Computed values

With DFT-HSE06, we obtain for the V<sub>Zn</sub> defect in BeZn<sub>3</sub>O<sub>4</sub> (Pmn2<sub>1</sub>) (site 2a at 0 0.15 0) a transition level above valence band (+2/0) of 0.66 eV and a transition level below conduction band (+2/0) of 2.82 eV.
Calculations on CoP<sub>2</sub>O<sub>7</sub> (P2<sub>1</sub>) with r²SCAN+U yield a volume of 11.5 Å³/atom.
Calculations on the Al (111)–lithium niobate-structured LiTaO<sub>3</sub> (11−20) interface with r²SCAN+rVV10 with HSE06 band edges yield an electron barrier of 0.68 eV.
Calculations on IrAg<sub>2</sub>BaF<sub>8</sub> (P2/m) with DFT-r2SCAN yield a sizes of spin moments (with spin-orbit coupling, Ir) of 0.04 μB.
With DFT-r2SCAN, we obtain for CoLaN<sub>3</sub> (P-1) a rms displacement at 298 K (N, a) of 0.126 Å, a rms displacement at 298 K (N, b) of 0.104 Å and a rms displacement at 298 K (N, c) of 0.105 Å.
With DFT-r2SCAN, we obtain for the 197Au Mössbauer spectrum of ScRhPtAu (Pmmm) a quadrupole splitting (Au) of -1.06 mm/s, a field gradient Vzz (Au) of -10.0 ×10²¹ V/m² and a field gradient's asymmetry (Au) of 0.07.
Calculations on La2ScPt2 (P4/mbm) with DFT-r2SCAN yield a field gradient Vzz (Pt) of 16.2 ×10²¹ V/m² and a field gradient's asymmetry (Pt) of 0.93.
With G0W0 from HSE06, we obtain for K2CuNbS4 (Fddd) (on the r2SCAN+rVV10 structure) a computed band gap of 3.72 eV.
With r²SCAN with spin–orbit coupling, we obtain for Zn<sub>3</sub>Rh<sub>4</sub>V (Pmmm) a magnetic anisotropy constant of 0.0001 MJ/m³ and a magnetic anisotropy energy of 0.0001 meV per magnetic atom.
Calculations on the neutral V<sub>Sb</sub> defect in CuTi<sub>5</sub>Sb<sub>3</sub> (P6<sub>3</sub>/mcm) (Sb-rich) with DFT-r2SCAN (remark: ends as Cu on Sb's site beside a vacancy of Cu) yield a formation energy of 2.47 eV.
With DD-RSH-CAM, we obtain for Se vacancy in SrLaAuSe2S (Cmcm) (remark: further charges may be stable) a transition level above valence band (+2/0) of 0.78 eV and a transition level below conduction band (+2/0) of 1.56 eV.
Calculations on the 193Ir Mössbauer parameters of AlIr<sub>4</sub>MgSc<sub>2</sub> (P4/mmm) with DFT-r2SCAN yield a quadrupole splitting (Ir) of -0.49 mm/s, a field gradient Vzz (Ir) of -2.94 ×10²¹ V/m² and a field gradient's asymmetry (Ir) of 0.76.
Calculations on InAgAu<sub>2</sub> (I4/mmm) with DFT-r2SCAN yield a field gradient Vzz (Au) of 4.79 ×10²¹ V/m², a field gradient's asymmetry (Au) of 0.00, a quadrupole coupling size (Au) of 63.3 MHz and a highest NQR line (Au) of 31.7 MHz.
Calculations on CuCsSe<sub>4</sub> (P2<sub>1</sub>2<sub>1</sub>2<sub>1</sub>) with r²SCAN+rVV10 shifted to the HSE06 gap yield a direct absorption at 589 nm of 15 per μm.
Calculations on ZrSr<sub>4</sub>N<sub>4</sub> (P-1) with r²SCAN with spin–orbit coupling (remark: The undoped crystal's own electrons and holes change the coefficient by 10 μV/K or more up to 10¹⁸ per cm³ at 900 K, and the second set's often at heavier doping and lower temperature too. Those values hang on the gap, and on giving electrons and holes the same relaxation time. r2SCAN usually makes a gap too narrow. HSE06 gives these bands a gap of 1.76 eV) yield a undoped Seebeck coefficient (best conducting, 600 K) of -863 μV/K, a undoped Seebeck coefficient (second, 600 K) of -856 μV/K and a undoped Seebeck coefficient (third, 600 K) of -837 μV/K.
Calculations on n-type conduction in BeZn<sub>4</sub>S<sub>5</sub> (I-4m2) with r²SCAN with spin–orbit coupling yield a highest power factor over relaxation time (with a coefficient of at least 100 microvolt per K, 900 K) of 17 ×10¹⁰ W/(m K² s).
Calculations on Mn<sub>2</sub>Zr (R-3m) with r²SCAN with spin–orbit coupling yield a magnetic anisotropy constant of -1.27 MJ/m³ and a magnetic anisotropy energy of -0.20 meV per magnetic atom.
Calculations on glassy Sb<sub>17</sub>Te<sub>47</sub>Se<sub>36</sub> with r²SCAN+rVV10 yield a formation energy of 0.002 eV/atom.
With r²SCAN with spin–orbit coupling, we obtain for Ni<sub>9</sub>Ca<sub>2</sub>Sr (R-3m) a magnetic anisotropy constant of 0.24 MJ/m³, a magnetic anisotropy energy of 0.029 meV per magnetic atom, a magnetic anisotropy field of 2.9 T, a magnetic hardness parameter of 2.68 and a bound on the energy product of 8 kJ/m³.
With r²SCAN+rVV10, we obtain for the 193Ir Mössbauer parameters of Bi<sub>2</sub>IrMg<sub>6</sub> (Immm) a quadrupole splitting (Ir) of -3.55 mm/s, a field gradient Vzz (Ir) of -22.5 ×10²¹ V/m² and a field gradient's asymmetry (Ir) of 0.37.
Calculations on the Bi<sub>Ba</sub> defect in Bi<sub>2</sub>BaO<sub>6</sub> (P-31m) (in equilibrium with the phases into which the crystal would decompose) with r²SCAN with HSE06 band edges yield a formation energy with Fermi level in mid gap of 0.66 eV.
With HSE06 with spin–orbit coupling, we obtain for n-type conduction in Cs<sub>2</sub>CdFeC<sub>6</sub>N<sub>6</sub> (Fm-3m) a Seebeck coefficient at 300 K (doping 1e+18 per cm³) of -424 μV/K, a Seebeck coefficient at 300 K (doping 1e+19 per cm³) of -232 μV/K, a Seebeck coefficient at 300 K (doping 1e+20 per cm³) of -77 μV/K and a Seebeck coefficient at 300 K (doping 1e+21 per cm³) of -45 μV/K.
Calculations on the S<sub>i</sub> defect in Bi<sub>2</sub>OS<sub>2</sub> (P4/nmm) with DFT-HSE06 (remark: further charges may be stable) yield a transition level above valence band (+4/0) of 0.73 eV and a transition level below conduction band (+4/0) of 0.55 eV.
With DFT-r2SCAN, we obtain for the 197Au Mössbauer parameters of Au<sub>4</sub>SiP<sub>8</sub> (I4<sub>1</sub>/a) a quadrupole splitting (Au) of 4.31 mm/s, a field gradient Vzz (Au) of 40.6 ×10²¹ V/m² and a field gradient's asymmetry (Au) of 0.07.